Calculated properties

Calculations on ZnTiAs2O6 (Pm) with DFT-HSE06 yield a calculated band gap of 4.07 eV.
With DFT-HSE06, we obtain for K2PuNb3O12 (R-3m, #166) a calculated band gap of 2.48 eV.
Calculations on NiRuCuSi (F-43m, #216) with DFT-r2SCAN yield a calculated band gap of 0.00 eV.
With DFT-r2SCAN, we obtain for LiMnO4 (Cmcm, #63) a calculated band gap of 1.68 eV.